Calculated properties

thermal ALD of W on W(110) from WO2Cl2, then AlH3(N(CH3)3), doses: 10 Pa for 2 s then 100 Pa for 10 s, with 5 s purges by a mean-field microkinetic model on rev-vdW-DF2 (worse than guessing on published processes) (remark: this model missed its lab check; saturation is unsure, as dense layers rebuild the surface; the cycles deposit an excess of the co-reactant's metal, with solid Al2O3 favoured; the co-reactant alone keeps depositing its own metal) => net W growth per cycle (300 °C) 0.00 atoms/nm², net W growth per cycle (400 °C) 0.00 atoms/nm²